{"compound": "C12H24Br8Fe2N24Zn", "space_group": "P-3", "method": "r2SCAN+rVV10", "calculated band-gap energy [eV]": 2.04}
{"compound": "BaRhPuS3", "space_group": "Cmcm", "method": "r²SCAN", "Rh–S nearest-neighbor distance [Å]": 2.35, "Pu–S nearest-neighbor distance [Å]": 2.71, "Ba–S nearest-neighbor distance [Å]": 3.13}